[r2SCAN meta-GGA] perovskite CaMnO3 (space group Pnma), (010) facet (remark: may be polar): E_surf = 1.43 J m⁻²
[rev-vdW-DF2] Nb3MoSe2S6 (space group Imm2): volume = 19.3 Å³/atom
[r²SCAN, for the best-conducting or the mean polarisation] Ni6GaAs (space group P4/mmm), wavelength: 1240, thickness: 10 (remark: above a zero of ε1 at 0.25 eV that is too damped to count): lowest plasmon energy for the electric field along the most conductive direction or averaged over directions = 18.61 eV
[r2SCAN meta-GGA] Tc2Fe3Ga3 (space group Immm): volume = 13.3 Å³/atom
[GGA-PBEsol] RbNi4As3 (space group P4/mmm): shear modulus of elasticity = 27 GPa, elastic modulus = 71 GPa
[an independent-particle absorption spectrum (r²SCAN, shifted to HSE06's gap)] ordered Sn0.5Ge0.5O2 (space group I41md): calculated absorption onset offset E_onset − Eg = 0.76 eV, refractive-index anisotropy at 589 nm = 0.072, refractive index at a wavelength of 589 nm = 1.98
[r2SCAN meta-GGA] Cd2Ge2As3P (space group C2): volume = 24.6 Å³/atom
[HSEsol] CdAlSbTe (space group R3m): calculated Eg (direct) = 1.71 eV, calculated Eg^SOC = 1.45 eV, crystal density = 5.18 g/cm³, formation energy with respect to competing phases = 22 meV/atom